DFT results

Σ11(113) grain boundary in iridium with hydrogen occupying interstitial position 1 by r2SCAN (on a learned potential's structure, mesh ang: 32) => segregation energy per defect -0.39 eV, boundary energy 0.0900 J/m²
S-doped Cu Σ11(113) grain boundary with one loose-site substitution per 3-fold cell by r2SCAN (on a learned potential's structure, mesh ang: 32) => segregation energy per defect -0.22 eV, boundary energy 0.25 J/m²